DFT results

HfO2 (hafnium oxide) (Pca21, #29), hydrogen–strontium complex (H_i–Sr_Hf) / hybrid DFT (HSE06) (remark: the host may rearrange around Sr_Hf–H_i(+1)) / metastable (+/0) CTL above the VBM: 1.10 eV / metastable (+/0) CTL below the CBM: 4.98 eV
monoclinic ZrO2 (P21/c), Ta on Zr's site next to a vacancy of Zr / hybrid DFT (HSE06) (remark: the host may rearrange around Ta_Zr–v_Zr(0)) / metastable (0/-) CTL above the VBM: 1.86 eV / metastable (0/-) CTL below the CBM: 3.35 eV
ordered Hf0.5Zr0.5O2 (Pc, #7), gallium on the hafnium site, an ordered alloy / hybrid DFT (HSE06) / metastable (-/2-) CTL above the VBM: 5.43 eV / metastable (-/2-) CTL below the CBM: 0.15 eV